transition-state theory on HSE06-D3(BJ)//r²SCAN+rVV10 predicts that (2,4-dimethylpentadienyl)(ethylcyclopentadienyl)ruthenium adsorbed on OH-terminated amorphous SiO2 (4.1 OH nm⁻²) (at a gas pressure of 10 Pa, in a 1.45 nm² simulation cell) (remark: not checked against measurements; one patch of a glass that a learned potential made; the slab has a lower form) has a log₁₀ of the equilibrium fractional surface coverage of the undissociated molecule at 250 °C, reactions excluded of -2.4.